Computed values

KLaHfSnO<sub>6</sub> [#216] | DFT (PBEsol) | lattice constant a: 8.143 Å | density: 7.026 g/cm³ | mean distance to the nearest neighbour: 2.199 Å
NiZnSe2 [R-3m], -0.8% biaxial strain in the (0001) plane | DFT (PBE) | lattice constant a: 3.602 Å | lattice constant c: 18.43 Å | density: 6.785 g/cm³ | mean distance to the nearest neighbour: 2.536 Å | shortest distance from Zn to its first shell of neighbours: 2.696 Å | longest distance from Zn to its first shell of neighbours: 2.696 Å
Pb<sub>2</sub>NbZrO<sub>6</sub> [#123] | DFT (PBE) | lattice constant a: 4.136 Å | lattice constant c: 8.280 Å | density: 8.142 g/cm³ | mean distance to the nearest neighbour: 2.223 Å | shortest distance from Pb to its first shell of neighbours: 2.922 Å | longest distance from Pb to its first shell of neighbours: 2.930 Å
CoAgAl<sub>2</sub> [#123], (001) in-plane biaxial strain of -2% | DFT (PBEsol) | lattice constant a: 2.793 Å | lattice constant c: 6.920 Å | density: 6.791 g/cm³ | mean distance to the nearest neighbour: 2.525 Å | shortest distance from Co to its first shell of neighbours: 2.435 Å | longest distance from Co to its first shell of neighbours: 2.435 Å
Pb<sub>2</sub>ZrTiO<sub>6</sub> (PZT 50/50) [#123] | DFT (PBE) | lattice constant a: 4.101 Å | lattice constant c: 8.115 Å | density: 7.903 g/cm³ | mean distance to the nearest neighbour: 2.163 Å
Os [P63/mmc] | r2SCAN meta-GGA | lattice constant a: 2.740 Å | lattice constant c: 4.321 Å | density: 22.49 g/cm³ | mean distance to the nearest neighbour: 2.678 Å | shortest distance from Os to its first shell of neighbours: 2.678 Å | longest distance from Os to its first shell of neighbours: 2.740 Å [experimental value: a = 2.73, c = 4.31 Å (hcp, 298 K), density = 22.58 g/cm³ (hexagonal, 293 K)]
Fe<sub>3</sub>Co<sub>4</sub>Pt [#65], -1.2% strain applied along the [001] axis | DFT (PBEsol) | lattice constant a: 6.183 Å | lattice constant b: 7.799 Å | lattice constant c: 3.841 Å | density: 10.73 g/cm³ | mean distance to the nearest neighbour: 2.429 Å | shortest distance from Pt to its first shell of neighbours: 2.488 Å
Mn<sub>3</sub>AuZn<sub>2</sub> [#65], -1.6% strain applied along the [001] axis | DFT (PBEsol) | lattice constant a: 3.878 Å | lattice constant b: 11.67 Å | lattice constant c: 3.670 Å | density: 9.850 g/cm³ | mean distance to the nearest neighbour: 2.641 Å | shortest distance from Au to its first shell of neighbours: 2.670 Å
K<sub>2</sub>CuAs [#63] | DFT (PBE) | lattice constant a: 10.15 Å | lattice constant b: 7.623 Å | lattice constant c: 5.960 Å | density: 3.120 g/cm³ | mean distance to the nearest neighbour: 2.892 Å | shortest distance from Cu to its first shell of neighbours: 2.357 Å
CsCoPO<sub>4</sub> [#4] | PBE+U | lattice constant a: 9.361 Å | lattice constant b: 5.537 Å | lattice constant c: 9.412 Å | β of the conventional cell: 90.30 °
Ni<sub>3</sub>Ag<sub>3</sub>Sn<sub>2</sub> [#115], (110) in-plane biaxial strain of -1% | DFT (PBE) | lattice constant a: 4.344 Å | lattice constant c: 6.745 Å | density: 9.619 g/cm³ | mean distance to the nearest neighbour: 2.705 Å | shortest distance from Ag to its first shell of neighbours: 2.709 Å | longest distance from Ag to its first shell of neighbours: 3.372 Å
RbKNb2O6 [Amm2] | DFT (PBEsol) | lattice constant a: 3.983 Å | lattice constant b: 7.968 Å | lattice constant c: 8.249 Å | density: 5.155 g/cm³ | mean distance to the nearest neighbour: 2.099 Å